PBEsol predicts that CuRh2V in Ama2 has an E_f of -0.25 eV per atom.
PET-MAD-S 1.6 (machine-learned potential) gives AlGa4P2Sb3 in Cm a bulk modulus B0 of 59 GPa.
r2SCAN gives SnTi3 in Pm-3m (+1.6% biaxial strain in the (001) plane, other dimensions held) a softest optical mode frequency at q = 0 (negative if unstable) of 148.9 cm-1.
PBEsol predicts that Ti2NbSn in P4/mmm has a ρ0λ averaged over transport directions of 12.40 10⁻¹⁶ Ω m², an in-plane ρλ product of 11.82 10⁻¹⁶ Ω m², a ρλ along the c-axis of 13.74 10⁻¹⁶ Ω m², a Poisson's ratio (Hill) of 0.301, a longitudinal acoustic velocity (polycrystalline average) of 5.417 km/s and a transverse acoustic velocity vT in polycrystalline form of 2.889 km/s.